[r2SCAN+rVV10] structurally distorted (100)-oriented cubic TaN with a bare surface, P atom (bonded to 3 H, and to Ta of the surface) of intact adsorbed PH3, coverage 0.65 per nm² (remark: the thin slab distorts; the surface is metastable, as it has a lower form): P–H bond length = 1.41 Å, P–Ta bond length to the surface = 2.58 Å, vertical position with respect to the top non-H surface atom prior to adsorption = 1.9 Å